DFT results

With GGA-PBEsol, we obtain for orthorhombic SnGeS2 (space group Pmc21) (remark: doubtful: it includes the strain energy of another functional's geometry) a configurational energy (Pmn21 ordering taken as zero) of -2.782 meV per atom.

Calculations on rhombohedral MgZn2In2O6 (space group R3m) ((0001) in-plane biaxial strain of +1.6%) with GGA-PBEsol yield a volume per atom of 13.0 Å³ per atom.

Calculations on CoPtCu (space group P3m1) (on the lattice of CoNiCu) with GGA-PBEsol yield a net magnetization of 0.55 μB per atom.

With GGA-PBE, we obtain for orthorhombic Y2Sc4AlN7 (space group Imm2) (uniaxial strain ε = +3% along [100]) a volume per atom of 12.4 Å³ per atom.